When KNa3H4 in I4/mmm, No. 139 is calculated with r2SCAN shifted to the HSE06 gap, the refractive index at 589 nm (E ⊥ c) is 1.70 and the refractive index nc at 589 nm is 1.68.
When Sr2AcPaO6 in P21/c, No. 14 is calculated with r²SCAN, the Ac 6d electron count per atom (filled states) is 1.2, the Ac 6d-band center vs. VBM (occupied states) is -2.05 eV, the Ac 5f electron count per atom (filled states) is 0.5, the Ac 5f-band center vs. VBM (occupied states) is -1.43 eV, the Pa 6d electron count per atom (filled states) is 1.7 and the Pa 6d-band center vs. VBM (occupied states) is -2.54 eV.
We ran r2SCAN+rVV10 on Ag6BiCl12 in R-3, No. 148 and found that its mean atomic volume is 26.8 Å³ per atom.
We ran r²SCAN on Y8AsP3Se4 in R-3m, No. 166 and found that its width of the hyperbolic frequency range is 0.00 eV and its mean imaginary part of the interband dielectric function from 800 to 2500 nm is 3.8.
We ran r²SCAN on Nb6MnIn in Pm-3, No. 200 and found that its plasma frequency is 2.99 eV, its Fermi velocity vF (rms) is 3.31 ×10⁵ m/s, its product of resistivity and mean free path is 20.0 ×10⁻¹⁶ Ω m² and its degree of transport spin polarisation is 45 %.
When Y8ZnIn3 in P63mc, No. 186 is calculated with r²SCAN, the stiffness matrix element C11 is 89.7 GPa, the stiffness matrix element C12 is 49.8 GPa, the stiffness matrix element C13 is 34.7 GPa, the stiffness matrix element C33 is 85.3 GPa and the stiffness matrix element C44 is 34.6 GPa.
When FeB4O7 in P21/m, No. 11 is calculated with r2SCAN+U, the average Fe Bader charge is 1.53 e, the average B Bader charge is 2.44 e and the average O Bader charge is -1.61 e.
We ran r²SCAN on YTa2CrC4 in Cmcm, No. 63 and found that its (ρλ)_max (worst transport axis) is 55.4 ×10⁻¹⁶ Ω m².
When Hf3Zr2Rh2 in C2/m, No. 12 is calculated with r²SCAN, the imaginary part of the interband dielectric function at 3 eV is 13 and the imaginary part of the interband dielectric function at 5 eV is 11.
When Ba2Au2SbAs in P-6m2, No. 187 is calculated with r2SCAN+rVV10, the ⟨V_Bader⟩(Ba) is 26.8 Å³, the ⟨V_Bader⟩(Au) is 29.0 Å³, the ⟨V_Bader⟩(Sb) is 32.7 Å³ and the ⟨V_Bader⟩(As) is 29.0 Å³.
We ran r²SCAN on Ca3Ni2Zn2As4 in P-3m1 and found that its formation energy is -0.85 eV atom⁻¹.
When Pb2RuCl8 in C2/m, No. 12 is calculated with r2SCAN+rVV10 shifted to the HSE06 gap, the n(0) is 2.19, the optical dielectric constant is 4.78, the refractive index at 589 nm is 2.19, the optical birefringence (λ → ∞) is 0.179, the birefringence Δn at 589 nm is 0.464 and the direct absorption edge (α = 1 μm⁻¹) is 1.90 eV.
When Ni5Pt2Zn2 in P-1, No. 2 is calculated with r²SCAN, the size of the spin moment per platinum atom with spin-orbit interaction included is 0.18 μB and the net spin magnetic moment including spin–orbit interaction is 3.03 μB per formula unit.
When Ho2CuB4O10 in P21/c, No. 14 is calculated with r2SCAN shifted to the HSE06 gap, the n(0) is 1.80, the optical dielectric constant is 3.23, the refractive index at 589 nm is 1.82, the optical birefringence (λ → ∞) is 0.053, the birefringence Δn at 589 nm is 0.059 and the Abbe's number is 61.
When Ti4MoC4 in I4/m, No. 87 is calculated with r²SCAN, the abs(CQ) for Mo is 10.8 MHz, the highest zero-field quadrupole resonance frequency of the Mo nuclei is 3.23 MHz, the main component Vzz of the EFG tensor at C is -0.71 ×10²¹ V/m² and the asymmetry parameter η of the C EFG tensor is 0.43.
We ran HSE06 on LuAgPb in P-62m, No. 189 and found that its theoretical E_gap with SO coupling is 0.00 eV.
When Tl3NbSe2S2 in Fmm2, No. 42 is calculated with r2SCAN+rVV10, the Tl 6s electron count per atom (filled states) is 1.9, the Tl 6s-band center vs. VBM (occupied states) is -4.22 eV, the Tl 6p electron count per atom (filled states) is 1.0, the Nb 4d electron count per atom (filled states) is 3.9, the Se 4p electron count per atom (filled states) is 4.4 and the Se 4p-band center vs. VBM (occupied states) is -1.87 eV.
When TbRuB2 in Pnma, No. 62 is calculated with r²SCAN, the wavelength of the reflectance dip is 450 nm and the dip reflectivity R_dip is 42 %.
When YCu7O12 in Im-3, No. 204 is calculated with r²SCAN, the formation energy is -1.04 eV atom⁻¹.
When TlSnIF2 in P21/m, No. 11 is calculated with r2SCAN+rVV10, the Sn 5p electron count per atom (filled states) is 1.0, the Sn 5p-band center vs. VBM (occupied states) is -3.85 eV, the I 5p electron count per atom (filled states) is 5.3, the I 5p-band center vs. VBM (occupied states) is -1.43 eV, the F 2p electron count per atom (filled states) is 5.6 and the F 2p-band center vs. VBM (occupied states) is -4.90 eV.
We ran r2SCAN+rVV10 on Ba2CdUS6 in C2/m, No. 12 and found that its ⟨V_Bader⟩(Ba) is 27.6 Å³, its ⟨V_Bader⟩(Cd) is 15.8 Å³, its ⟨V_Bader⟩(U) is 16.9 Å³ and its ⟨V_Bader⟩(S) is 28.8 Å³.
When Pb8Fe3F24 in P-1, No. 2 is calculated with r2SCAN+U, the stiffness matrix element C45 is -0.8 GPa, the stiffness matrix element C46 is -1.4 GPa and the stiffness matrix element C56 is 1.1 GPa.
When C6H10N4O4 in P-1 is calculated with HSE06, the theoretical smallest valence-to-conduction band separation at the same k-point is 5.09 eV and the theoretical E_gap with SO coupling is 5.04 eV.
We ran r²SCAN on GaW4S8 in F-43m and found that its net spin magnetic moment including spin–orbit interaction is 0.23 μB per formula unit.